Simulation summary

When a V_O–2H complex near the Al2O3/GaN(0001) interface (interface 1, GaN (0001) (Ga face)/amorphous Al2O3, d = 1.1 Å into the Al2O3) is calculated with r2SCAN meta-GGA (remark: one site in one model; not checked against measurements), the binding energy (positive if bound) relative to 2 separate atoms of interstitial H 5.1 Å into the amorphous Al2O3 (Fermi level at the CBM of GaN) is 1.19 eV.